| Crystal | Space group | System | Method | Result | measured |
|---|---|---|---|---|---|
| Tl<sub>2</sub>BaO<sub>4</sub> | P2<sub>1</sub>/m | - | r2SCANh | static dielectric constant ε<sub>0</sub> 15.7 | - |
| Ta<sub>2</sub>VRe<sub>2</sub> | I4mm | - | r2SCAN | mean atomic volume 15.6 Å³ per atom | - |
| AgNO3 | R3c | - | r2SCAN+rVV10 | ΔH<sub>f</sub> -0.34 eV per atom | AgNO3 (Pbca): formation enthalpy -124.39 kJ/mol (298.15 K) |
| Cs<sub>4</sub>Pt<sub>3</sub>S<sub>5</sub> | R-3c | - | r2SCAN | ΔH<sub>f</sub> -0.98 eV per atom | - |
| ZrTa2S6 | P-31m | (0001) surface | r2SCAN+rVV10 | specific surface energy 0.19 J m⁻² | - |
| Ba<sub>3</sub>Y<sub>4</sub>O<sub>9</sub> | R-3c | - | r2SCAN | ΔH<sub>f</sub> -3.48 eV per atom | - |
| Ba3SnS | Pnma | temperature: 300 | r2SCAN+rVV10 | lattice thermal conductivity along the c axis at 300 K (BTE, r2SCAN) 0.79 W/m·K | - |
| palmierite-type Ba3Nb2O8 | R-3m | - | r2SCAN | ΔH<sub>f</sub> -3.16 eV per atom | - |
| HfTi<sub>2</sub>N<sub>3</sub> | Immm | - | r2SCAN | mean atomic volume 10.3 Å³ per atom | - |
| Ba<sub>3</sub>Be<sub>4</sub>Si<sub>4</sub>B<sub>4</sub>O<sub>21</sub> | Pmn2<sub>1</sub> | - | r2SCAN | magnetic moment per atom 0.00 μB/atom | - |
| Al<sub>2</sub>Rh<sub>4</sub>O<sub>9</sub> | P321 | - | HSE06 | mean atomic volume 9.8 Å³ per atom | - |
| rutile HfO2 | P42/mnm | - | fully quasi-harmonic phonons in HSE06 (with r2SCAN's k-mesh correction) | full-QHA orientation-averaged linear expansion coefficient α<sub>L</sub> at 300 K with the HSE06 hybrid functional 2.9 10⁻⁶/K | HfO2 (phase not stated): linear thermal expansion coefficient 6.5 10⁻⁶/K |
| Pt3O4 | Pm-3n | - | r2SCAN | magnetic moment per atom 0.00 μB/atom | - |
| Hf<sub>2</sub>N | P-3m1 | - | PBEsol | ΔH<sub>f</sub> -1.33 eV per atom | - |
| Zr<sub>2</sub>SiSe | P6<sub>3</sub>/mmc | - | r2SCAN | theoretical density 5.92 g/cm3; decomposition energy ΔE<sub>d</sub> (compound minus competing phases) 74 meV atom⁻¹; E<sub>coh</sub> per atom 5.83 eV per atom; total density of states (TDOS) at E<sub>F</sub> 0.31 per eV per atom | - |
| TiOsSi<sub>6</sub> | R-3 | - | r2SCAN | theoretical density 5.18 g/cm3; E<sub>coh</sub> per atom 5.13 eV per atom | - |